Calculated properties

DFT (r2SCAN) predicts that gadolinium orthogallate (Pnma) has a volume of 11.2 Å³ per atom.